MoH3F3 (space group R3m), P = 8 GPa by evGW0@r²SCAN => computed energy gap 5.4 eV
Pd2AuTe6 (space group P-31m), P-31m order with 33% unlike pairs by HSE06 hybrid DFT => computed energy gap 0.0 eV